First-principles data

crystal & functional & remark & result \\
\hline
the gas-phase reaction TaEt2 → TaEt + Et & ωB97M-V//PBE0-D3(BJ) in PySCF & - & bond dissociation enthalpy at 298 K 290.0 kJ/mol \\
gas-phase reaction Co(CO)2(NO)(PMe3) → Co(CO)(NO)(PMe3) + CO & PBE0-D3(BJ) & this method missed its lab check; the functionals disagree widely & bond dissociation enthalpy at 298 K 155.8 kJ/mol; reaction entropy at 298 K and 1 bar 171 J/(mol K) \\